{"formula": "ordered Hf₀.₅Zr₀.₅O₂", "sg": "#7", "case": "La-for-Zr substitution adjacent to an O vacancy defect (La(Zr)–v(O)), polar orthorhombic phase, Hf and Zr in alternate (001) planes, charge 0, spin 1/2, on the O site with 1 Hf and 2 Zr at a mean 2.11 Å, about C1 symmetry, nucleus: La with 7 O at 2.30 to 2.81 Å, part of the defect, 3.71 Å from the atom with the most spin", "xc": "DFT-HSE06", "site spin magnetisation (Voronoi-cell integration) [electrons]": 0.199, "integrated s spin density inside the atomic PAW sphere [electrons]": 0.007, "PAW-sphere p spin population of the atom [electrons]": 0.018, "integrated d spin density inside the atomic PAW sphere [electrons]": 0.042, "f component of the site's PAW-sphere spin magnetisation [electrons]": 0.009}
{"formula": "diamond cubic silicon", "case": "substitutional Zn impurity adjacent to the Cr interstitial (Zn(Si)–Crᵢ), charge +1, spin 3/2, about C3v symmetry, nucleus: Si with 3 Si at 2.36 Å, 1 Zn at 2.55 Å and 1 Cr at 2.61 Å, 2.61 Å from the atom with the most spin, mean of 3 alike", "xc": "r2SCAN on HSE06 geometries", "remark": "may be spin-contaminated", "site spin magnetisation (Voronoi-cell integration) [electrons]": -0.064}